compound; space group; method; volume [Å³/atom]
Tl2Ba3O6; I4/mmm, No. 139; r2SCAN meta-GGA; 18.4
ScZr2TaSnC3; P63mc, No. 186; r2SCAN meta-GGA; 14.8